Calculated properties

TiCoGe (P63mc), (10-10) surface, 13.7 Å film | vdW-DF3-opt1 | density of states within about 0.2 eV of the Fermi energy 1.017 states/eV per atom
trigonal Pd4Cu3Al2(11-20) surface (P-3m1), 8.4 Å thick film | DFT-PBEsol (remark: doubtful) | density of states within about 0.2 eV of the Fermi energy 0.365 states/eV per atom
monoclinic Nb2Te3(010) surface (C2/m), 7.3 Å thick film | DFT-PBEsol | density of states within about 0.2 eV of the Fermi energy 0.470 states/eV per atom
rhombohedral Ti2InN(11-20) surface (R-3m), 7.7 Å thick film | DFT (LDA) | density of states within about 0.2 eV of the Fermi energy 0.658 states/eV per atom
rhombohedral TaWMo4Al2(11-20) surface (R-3m), 11.1 Å thick film | hybrid DFT (HSE06) (remark: doubtful) | density of states within about 0.2 eV of the Fermi energy 0.768 states/eV per atom
Sc2Pd2Ge3 (Cmcm), (110) surface, 7.8 Å film | r2SCAN+SOC | density of states within about 0.2 eV of the Fermi energy 0.562 states/eV per atom
SrNiSiN (P4/nmm), (100) surface, 7.5 Å film | DFT-PBEsol | density of states within about 0.2 eV of the Fermi energy 0.287 states/eV per atom
SmSF (P4/nmm) | rMS-RPBEl | density of states within about 0.2 eV of the Fermi energy 1.950 states/eV per atom | electron spin polarization in an energy window around EF 99.68 % | maximum local spin moment 5.104 Bohr magnetons
hexagonal Mg2Ga (P6_3/mmc) | r2SCAN+D4 | density of states within about 0.2 eV of the Fermi energy 0.350 states/eV per atom
orthorhombic GeSiC2(100) surface (Ama2), 10.6 Å thick film | DFT (r2SCAN) | density of states within about 0.2 eV of the Fermi energy 0.233 states/eV per atom
trigonal RuCu2Al6(10-11) surface (P-3m1), 9.9 Å thick film | DFT-PBEsol | density of states within about 0.2 eV of the Fermi energy 0.492 states/eV per atom
tetragonal BaRuIrGe2(100) surface (I-4m2), 17.1 Å thick film | hybrid DFT (HSE06) | density of states within about 0.2 eV of the Fermi energy 0.291 states/eV per atom
trigonal Ti6In2O(10-10) surface (P-3m1), 5.1 Å thick film | DFT-PBEsol | density of states within about 0.2 eV of the Fermi energy 1.602 states/eV per atom
RbCuFCl2 (I4/mcm), (100) surface, 3.6 Å film | r2SCAN+D4 (remark: doubtful: the k-mesh, or the interpolation on it, may be too coarse) | density of states within about 0.2 eV of the Fermi energy 0.256 states/eV per atom
Co2Si3, (0001) film, thickness ≈ 9 Å | DFT (LDA) | density of states within about 0.2 eV of the Fermi energy 0.695 states/eV per atom
tetragonal TiNb2Ru3(110) surface (P4/mmm), 8.6 Å thick film | DFT-PBEsol | density of states within about 0.2 eV of the Fermi energy 0.859 states/eV per atom
rhombohedral Y2Pt6P (R-3m) | HISS | density of states within about 0.2 eV of the Fermi energy 0.264 states/eV per atom
Cu8Al, (100) film, ~8 Å thick ({110} of the parent cubic lattice) | hybrid DFT (HSE06) (remark: doubtful) | density of states within about 0.2 eV of the Fermi energy 0.230 states/eV per atom
LiZrSe2 (P-3m1) | DFT-PBEsol | density of states within about 0.2 eV of the Fermi energy 0.390 states/eV per atom | mean Fermi velocity ⟨vF⟩ 5.372 10⁵ m/s
trigonal AuPd2InSn2(11-20) surface (P-3m1), 6.8 Å thick film | DFT (r2SCAN) | density of states within about 0.2 eV of the Fermi energy 0.368 states/eV per atom
rhombohedral Rh3Sn4(10-11) surface (R-3m), 10.5 Å thick film | DFT-PBEsol | density of states within about 0.2 eV of the Fermi energy 0.557 states/eV per atom
Sc3RhNi2 (P4/mmm), (110) surface, 8.9 Å film | hybrid DFT (HSE06) | density of states within about 0.2 eV of the Fermi energy 0.467 states/eV per atom
rhombohedral Rh3Cu(11-20) surface (R-3m), 4.0 Å thick film | DFT-PBEsol | density of states within about 0.2 eV of the Fermi energy 1.935 states/eV per atom
KAgInCl6 (C2), (100) surface, 3.5 Å film | DFT (LDA) | density of states within about 0.2 eV of the Fermi energy 0.210 states/eV per atom
Hf2Pt3Pd, (110) film, thickness ≈ 7 Å | DFT-PBEsol | density of states within about 0.2 eV of the Fermi energy 0.476 states/eV per atom
Co5GeSi4 (P4/m) | BEEF-vdW | density of states within about 0.2 eV of the Fermi energy 0.661 states/eV per atom
orthorhombic TaNiSi(100) surface (Pnma), 12.3 Å thick film | DFT-PBEsol | density of states within about 0.2 eV of the Fermi energy 0.809 states/eV per atom
Sr2Cu2CoO2Se2 (I4/mmm), (100) surface, 3.9 Å film | LDA+SOC | density of states within about 0.2 eV of the Fermi energy 0.576 states/eV per atom | maximum local spin moment 2.114 Bohr magnetons | largest magnitude of the atomic orbital moment μL 0.221 Bohr magnetons
cubic MgZrCo2(110) surface (Fm-3m), 8.6 Å thick film | r2SCAN+rVV10 | density of states within about 0.2 eV of the Fermi energy 0.677 states/eV per atom
orthorhombic Ti3Nb (Amm2) | DFT-PBEsol | density of states within about 0.2 eV of the Fermi energy 1.696 states/eV per atom | mean Fermi velocity ⟨vF⟩ 2.545 10⁵ m/s
tetragonal NbWMo3(110) surface (I4mm), 8.9 Å thick film | DFT (r2SCAN) | density of states within about 0.2 eV of the Fermi energy 0.735 states/eV per atom
trigonal NiCu3Al6(11-20) surface (P3m1), 6.1 Å thick film | DFT (r2SCAN) | density of states within about 0.2 eV of the Fermi energy 0.328 states/eV per atom